VPt3Zn2 (No. 123), -0.8% biaxial strain in the (001) plane; DFT (r2SCAN); lattice constant a: 2.763 Å; c: 11.07 Å; D_calc: 15.07 g/cm^3; mean distance to the closest neighbouring atom: 2.669 Å; shortest center-to-vertex distance in the Pt coordination polyhedron: 2.669 Å; largest Pt–ligand distance in the first coordination shell: 2.763 Å